| formula | symmetry | case | method | remark | result | measured |
|---|---|---|---|---|---|---|
| Mg3TiTa3N8 | R-3m | - | r²SCAN+SOC | - | N(E) within ~0.4 eV of EF 0.168 states/eV per atom | - |
| Cu₃Si (copper silicide) | Pm3̄m, cubic | - | DFT-LDA | doubtful: it includes the strain energy of another functional's geometry | formation enthalpy -0.08 eV/atom | Cu3Si (phase not stated): formation enthalpy -13.6 kJ/mol |
| Pd5AgSi | P4/mmm | Cd substituting for Ag, 1 in 4 | HSE06 hybrid DFT | - | N(E) within ~0.4 eV of EF 0.276 states/eV per atom | - |
| Si₄C | Imm2, orthorhombic | neutral V_Si (site 3 of 5), 30-site supercell, μ_C at the C-rich limit | HSE06 hybrid DFT | doubtful: it includes the strain energy of another functional's geometry | formation energy 1.71 eV | - |
| intermetallic Y₂Pt₆Al(001) | C2/m, monoclinic | film thickness 12.0 Å | DFT (PBEsol) | - | surface energy γ 1.05 J m-2 | - |
| intermetallic Mg₃Y₃Zn₂Al | - | (10-10) film, around 13 Å in thickness, indices relative to the ordered structure's axes | r2SCAN meta-GGA | - | N(E) within ~0.2 eV of EF 0.772 states/eV per atom | - |
| Co₂WSi₂ (cobalt tungsten silicide) | Fmmm, orthorhombic | - | SevenNet-l3i5 (machine-learned potential) | - | average volume per atom 12.4 Å3/atom | - |
| intermetallic Mn₂Ga₃ | P4/m, tetragonal | Zn_Ga (next to 8 Ga and 4 Mn), 1 out of 18 | r2SCAN meta-GGA | - | N(E) within ~0.4 eV of EF 0.440 states/eV per atom; spin polarisation near the Fermi level -17.84 %; total spin moment per cell 37.34 μB; maximum atom-resolved spin moment 3.357 μB | - |
| Sr2Au3Zn4Sn | P-4m2 | - | DFT-LDA | doubtful: it includes the strain energy of another functional's geometry | formation enthalpy -0.48 eV/atom | - |
| Ca₃TaN₃ (calcium tantalum nitride) | Cmcm, orthorhombic | (001) slab, film thickness 7.6 Å | DFT (PBEsol) | - | E_vac − E_CBM 2.96 eV | - |
| Cu2ZnSnSe4 | I-42m | Si substituting for Cu, 12.5% Si | r2SCAN meta-GGA | - | unit-cell edge length a 5.789 angstrom; c 11.39 angstrom; average nearest-neighbor distance at the 4-coordinate dopant site 2.329 angstrom; relative change in volume per atom 3.188 % | - |
| Cu3Ga3Se2Te4 | C2 | Ni substituting for Cu (site 3 of 3), 8.33% Ni | DFT (PBEsol) | doubtful: the moment doesn't fit the electron count, so bands are partly filled on this k-mesh | theoretical ε(lowest unoccupied) − ε(highest occupied) 0.000 eV | - |